DFT results

RPBE on r²SCAN geometries predicts that Ca diffusion by exchange with a vacancy in Nb<sub>2</sub>N in P-31m (at a Nb lattice site with a paired Nb vacancy, rich limits bounded by the pure elements or by spontaneously forming vacancies, no competing compounds included) (remark: the same calculation in r2SCAN missed its lab check; diffusion in real samples may be far faster) has an activation energy of diffusion with equilibrium vacancies, Nb-rich of 5.72 eV and an activation energy of diffusion with equilibrium vacancies, N-rich of 4.50 eV.